{"compound": "the intermediate in the aqueous cleavage of the Zn-O bond of Zn(OH)(H2O)2-OZn(OH)(H2O)2 (a cluster model of an oxide of In, Ga, Zn or Sn, such as IGZO or ITO) by HCl", "system": "3 further explicit waters, etchant at 1 mol/L, its parts already together, a path on which the metal first binds the new group; at this point: with the bond whole and a new group other than water on the metal", "method": "ωB97M-V/SMD//B3LYP-D4", "Zn-O Wiberg bond order (bond to the leaving group)": 0.16, "IAO charge on the central Zn atom [e]": 1.50, "IAO atomic charge on the departing O atom [e]": -1.17, "WBI(Zn–Cl, new bond)": 0.27}
{"compound": "the first transition state in the aqueous cleavage of the Zn-O bond of Zn(OH)(H2O)2-OIn(OH)2(H2O) (a cluster model of an oxide of In, Ga, Zn or Sn, such as IGZO or ITO) by H3PO4", "system": "3 further explicit waters, etchant at 1 mol/L, a path on which the metal first binds the new group; at this point: Zn-O forms", "method": "ωB97M-V/SMD//B3LYP-D4", "Zn-O Wiberg bond order (bond to the leaving group)": 0.17, "IAO charge on the central Zn atom [e]": 1.57, "IAO atomic charge on the departing O atom [e]": -1.02, "Wiberg bond index of the forming Zn–O bond": 0.04}